DFT results

| Formula | System | Method | Remark | Energy change from the stoichiometric interface (relative to O2 and F2 at 0 K, uncorrected) [eV per O replaced] |
|---|---|---|---|---|
| a shorted capacitor of polar (Pca21) Hf0.5Zr0.5O2 (001) between Ti-ended TiN(111) electrodes | 8 cation planes thick, ordered alloy, rock-salt TiN strained to fit the film, abrupt single-domain model, polarization counted from cubic fluorite, with 1/2 O removed and 1/2 F added for each outermost cation at its top interface, polarized away from the top interface | PBEsol with a finer k-mesh on r2SCAN+rVV10 geometries | not checked against measurements; the film became distorted at an interface; the reference film became distorted at an interface; includes any change in the interface's reconstruction | 0.92 |
| a shorted capacitor of polar (Pca21) ZrO2 (001) between Mo(110) electrodes | 8 cation planes thick, bcc Mo strained to fit the film, abrupt single-domain model, polarization counted from cubic fluorite, with 1/2 O removed and 1/2 F added for each outermost cation at its top interface, polarized away from the top interface | PBEsol on r2SCAN+rVV10 geometries | not checked against measurements; includes any change in the interface's reconstruction | 0.49 |